First-principles data

With r²SCAN+rVV10, we obtain for melt-quenched amorphous titanium lead hafnium niobium oxide (Pb/(Ti+Pb+Hf+Nb) = 0.35, Hf/(Ti+Pb+Hf+Nb) = 0.12, Nb/(Ti+Pb+Hf+Nb) = 0.1) (remark: a learned potential made the glass) a density of 6.432 g/cm³, a Young's modulus of 66.3 GPa, a mean coordination of the cations of 5.67, a mean bond length of 2.174 Å and a formation energy of -2.79 eV/atom.
Calculations on melt-quenched amorphous indium aluminum tungsten oxide (Al/(In+Al+W) = 0.18, W/(In+Al+W) = 0.08) with r²SCAN+rVV10 (remark: a learned potential made the glass) yield a density of 6.397 g/cm³, a Young's modulus of 107 GPa, a mean coordination of the cations of 5.44, a mean bond length of 2.082 Å and a formation energy of -2.08 eV/atom.
With r²SCAN, we obtain for a-Co-B-Zr (30 at.% B and 11 at.% Zr, balance Co) (remark: a learned potential made the glass) a density of 7.723 g/cm³, a mean coordination of 11.7, a mean bond length of 2.430 Å and a formation energy of -0.142 eV/atom.
With r²SCAN+rVV10, we obtain for melt-quenched amorphous IGO (Ga:In = 66:34) (remark: a learned potential made the glass) a density of 5.888 g/cm³, a Young's modulus of 121 GPa, a mean coordination of the cations of 4.93, a mean bond length of 1.990 Å and a formation energy of -1.94 eV/atom.